First-principles data

r2SCAN meta-GGA gives the (0001) surface of TaSn2 in P6422 (14.8 Å film) a surface energy γ of 1.28 J/m2.

r2SCAN meta-GGA gives a sodium-on-silicon substitution (NaSi) in Y5Si3 in P63/mcm (dopant: Na, 16.7%) a cell parameter a of 8.578 Å, a cell parameter along the c axis of 6.388 Å, an average distance from the dopant site to its 11 nearest neighbors of 3.317 Å and a change in cell volume per atom of 3.558 %.

mTASK gives the (001) surface plane of BeAs2 in P21/c (slab thickness = 11.0 Å) a conduction band minimum below the vacuum level of 4.63 eV.

HSE06 hybrid DFT predicts that a neutral magnesium vacancy (VMg) (site 4 of 4) in Mg3Y2 in P4/mmm (simulation box of 40 atoms) has a DOS near E_F (about ±0.4 eV) of 0.695 states/eV per atom.